DFT results

At the DFT (PBEsol) level, the (001) surface of Rh2Pt5 [C2/m] (6.1 Å film) shows a surface energy γ of 2.4 J m-2. According to HSE12s+SOC, the (100) facet of tetragonal Ag$_{3}$Pt [I4/mmm, #139] (d$_{slab}$ = 6.1 Å) (remark: doubtful: it includes the strain energy of another functional's geometry) has a surface energy γ of 1.1 J m-2.